Hf3Rh4Si4Ti in No. 6 by r2SCAN -> ΔEf -1.09 eV per atom
Co2Mo2W in No. 107 by EAM (force field) -> lowest optical-branch frequency at the BZ center (negative for an imaginary mode) 115.1 cm-1
CoAuSn4, (10-10) film, about 8 Å thick ({211} on the underlying cubic axes), with In for the outermost Sn by LDA (remark: doubtful: a label or description may not fit the structure that was computed) -> density of states N(E) averaged over approximately EF ± 0.2 eV 0.610 states/eV per atom
SrHSBr in P63mc, (11-20) surface, 4.7 Å film by HSE06 -> calculated minimum vertical band gap 4.821 eV
AlBiO3 in No. 54 by r2SCAN+D4 -> volume 13.2 Å3/atom
As2Se3, Si substituting for As (6-fold site) in a sheet, 6.25% Si by HSE06 -> calculated largest Eg near the Fermi energy 0.791 eV, maximum local spin moment 0.074 μ_B
AgInMg2Se4 in No. 121, Au dopant on a Mg site, dopant: Au, 6.25% by MS-B86bl -> total spin moment ms of the cell 1 μ_B, maximum local spin moment 0.210 μ_B
H2Rb2Te(010) slab in No. 15, 11.8 Å thick by LDA -> conduction band minimum below the vacuum level 1.58 eV
Al7Ca3Cu2 in No. 12, Ag dopant on a Cu site, site fraction 1/6 by LDA -> density of states N(E) averaged over approximately EF ± 0.4 eV 0.388 states/eV per atom
BaCrCuS2Te in No. 11 by r2SCAN+rVV10 (remark: doubtful: it includes the strain energy of another functional's geometry) -> ΔEf -1.19 eV per atom
tantalum(III) nitride in No. 189, Ag dopant on a Ta site (3-fold site), dopant: Ag, 11.1% by HISS -> density of states N(E) averaged over approximately EF ± 0.4 eV 0.172 states/eV per atom
C5Ge2Si5Sn2 in No. 160, Pb dopant on a Ge site (site 2 of 2), site fraction 1/6 by rev-vdW-DF2 -> density of states N(E) averaged over approximately EF ± 0.4 eV 0.150 states/eV per atom
Sc4As3Te in P63/mmc, Pb substituting for As (site 1 of 2), 1 in 18 by r2SCAN -> density of states N(E) averaged over approximately EF ± 0.4 eV 0.291 states/eV per atom
Lu2MnSe4 in I41/amd, Ti substituting for Lu, 1 in 8 by vdW-DF -> total spin moment ms of the cell 21 μ_B, maximum local spin moment 4.352 μ_B
CsCl-type InLa in No. 221 by r2SCAN -> lattice parameter a 3.958 Å [measured: a = 3.985 Å (CsCl type, 298 K)]
Bi2HfMgNi2 in No. 122 by r2SCAN -> volume 19.9 Å3/atom